Computed values

Calculations on Ir₇Rh₃ (space group P1̄) with optB88-vdW yield a N(E) within ~0.4 eV of E_F of 1.074 states/eV per atom.